First-principles data

LaCu₂Ge₂ (I4/mmm, No. 139), neutral V_Ge, periodic cell with 25 atoms / PBE / electronic DOS in a window of about ±0.4 eV centered on the Fermi energy 0.374 states/eV per atom